DFT results

At the r2SCAN+rVV10 level, BaSr<sub>3</sub>S<sub>4</sub> (P4/mmm) shows a density-of-states mass of conduction electrons of 0.66 m0, an effective conduction band density of states (300 K) of 1.3e+19 cm⁻³, an energy distance from the lowest conduction band to the next of 0.00 eV, a hole effective mass of 0.84 m0, a valence band DOS mass of 2.2 m0 and an effective DOS N<sub>v</sub> (T = 300 K) of 7.9e+19 cm⁻³.

According to DFT-r2SCAN, trisodium oxybromide (Pm-3m) has a density-of-states mass of conduction electrons of 0.33 m0, an effective conduction band density of states (300 K) of 4.8e+18 cm⁻³, an energy distance from the lowest conduction band to the next of 2.71 eV, a hole effective mass of 5.6 m0, a valence band DOS mass of 9.4 m0 and an effective DOS N<sub>v</sub> (T = 300 K) of 7.2e+20 cm⁻³.

According to DFT-r2SCAN, LiAc2RuO6 (C2/m) has a density-of-states mass of conduction electrons of 1.9 m0, an effective conduction band density of states (300 K) of 6.5e+19 cm⁻³, a separation between the lowest conduction band and the next one of the same spin of 0.31 eV, a hole effective mass of 4.0 m0, a valence band DOS mass of 5.2 m0 and an effective DOS N<sub>v</sub> (T = 300 K) of 3e+20 cm⁻³.

At the DFT-r2SCAN level, CsNbV<sub>2</sub>O<sub>8</sub> (P2<sub>1</sub>/m) shows a density-of-states mass of conduction electrons of 8.9 m0, an effective conduction band density of states (300 K) of 6.6e+20 cm⁻³, an energy distance from the lowest conduction band to the next of 0.00 eV, a hole effective mass of 13 m0, a valence band DOS mass of 13 m0 and an effective DOS N<sub>v</sub> (T = 300 K) of 1.2e+21 cm⁻³.